monoclinic Ba1 Cu1 Fe1 O3 (No. 13) by r2SCAN+U -> net magnetic moment 0.0 μB/atom